DFT results

| crystal | theory | remark | static relative permittivity |
|---|---|---|---|
| Si₀.₅₆Y₀.₃Al₀.₁₄O₀.₇₁₂N₀.₇₁₂ glass | r²SCAN | a learned potential made the glass | 11.6 |
| (GeO₂)₀.₅(SiO₂)₀.₅ glass | r²SCAN | a learned potential made the glass | 4.60 |
| As₅Se₉₀S₅ glass (at.%) | r²SCAN | a learned potential made the glass | 8.46 |
| (B₂O₃)₀.₅₁₂(BaO)₀.₄₂₅(Al₂O₃)₀.₀₆₃ glass | r²SCAN | a learned potential made the glass | 7.98 |
| As₂₆Se₄₁S₃₃ glass (at.%) | r²SCAN | a learned potential made the glass | 9.80 |
| (La₂O₃)₀.₂₂(HfO₂)₀.₄₂₇(ZrO₂)₀.₃₅₄ glass | r²SCAN | a learned potential made the glass | 21.8 |
| Hf₀.₅₂Sc₀.₄₈O₀.₇₀₄N₀.₇₀₄ glass | r²SCAN | a learned potential made the glass | 24.1 |
| (SiO₂)₀.₇₆₄(B₂O₃)₀.₁₂₄(MgO)₀.₁₁₂ glass | r²SCAN | a learned potential made the glass | 4.34 |
| Hf₀.₇₅Sc₀.₂Si₀.₀₅O₀.₇₆N₀.₇₆ glass | r²SCAN | a learned potential made the glass | 22.7 |
| (Al₂O₃)₀.₂₉₉(SiO₂)₀.₃₇₇(CaO)₀.₃₂₅ glass | r²SCAN | a learned potential made the glass | 8.24 |
| N₅₀Si₄₀C₁₀ glass (density 3.084 g/cm³) | r²SCAN | a learned potential made the glass | 9.51 |
| melt-quenched amorphous 57.8HfO2·26.6SiO2·9.2Lu2O3·6.4Al2O3 | r²SCAN | a learned potential made the glass | 12.3 |
| (SiO₂)₀.₉₃₆(Al₂O₃)₀.₀₃₇(B₂O₃)₀.₀₂₇ glass | r²SCAN | a learned potential made the glass | 3.80 |
| amorphous H37Si35C28 at 2.169 g/cm³ | r²SCAN | a learned potential made the glass | 7.94 |
| Hf₀.₈₅Lu₀.₁₅O₁.₁₇₂N₀.₅₀₂ glass | r²SCAN | a learned potential made the glass | 20.8 |
| (SiO₂)₀.₈₅₁(K₂O)₀.₁₄₉ glass | r²SCAN | a learned potential made the glass | 5.20 |
| Si₀.₆₆Al₀.₂₃B₀.₁₁O₁.₃₃₁N₀.₃₃₃ glass | r²SCAN | a learned potential made the glass | 5.44 |
| Si₀.₆₂La₀.₃₈O₁.₃₁₆N₀.₃₂₉ glass | r²SCAN | a learned potential made the glass | 13.7 |
| (Ta₂O₅)₀.₄₂₄(HfO₂)₀.₄₀₉(La₂O₃)₀.₀₉₁(GeO₂)₀.₀₇₆ glass | r²SCAN | a learned potential made the glass | 17.7 |
| amorphous Si46Mg25Al23B6 oxynitride with 30% N | r²SCAN | a learned potential made the glass | 7.52 |
| amorphous Al41Hf38Ta21 oxide | r²SCAN | a learned potential made the glass | 14.5 |
| Si₀.₅Al₀.₃₃Ca₀.₁₇O₁.₀₁₃N₀.₄₃₄ glass | r²SCAN | a learned potential made the glass | 8.29 |
| (SiO₂)₀.₆₂₅(Y₂O₃)₀.₂₅(ZrO₂)₀.₁₂₅ glass | r²SCAN | a learned potential made the glass | 10.5 |
| P₁₁Se₈₉ glass (at.%) | r²SCAN | a learned potential made the glass | 9.11 |
| Si₀.₇₉Al₀.₁₃Sr₀.₀₈O₀.₅₇₁N₀.₈₅₆ glass | r²SCAN | a learned potential made the glass | 7.75 |
| (ZnO)₀.₃₅(SiO₂)₀.₃(WO₃)₀.₂(SnO₂)₀.₁₅ glass | r²SCAN | a learned potential made the glass | 8.90 |
| amorphous Zn72W15Sn13 oxide | r²SCAN | a learned potential made the glass | 16.6 |
| (Nb₂O₅)₀.₅₇₅(GeO₂)₀.₄₂₅ glass | r²SCAN | a learned potential made the glass | 16.0 |
| amorphous Ta52Pb48 oxide | r²SCAN | a learned potential made the glass | 21.8 |
| SiO₁.₂₈₆N₀.₄₇₆ glass | r²SCAN | a learned potential made the glass | 4.94 |
| As₅Se₅₁S₄₄ glass (at.%) | r²SCAN | a learned potential made the glass | 6.34 |
| As₄₀Te₁₀Se₅₀ glass (at.%) | r²SCAN | a learned potential made the glass | 13.1 |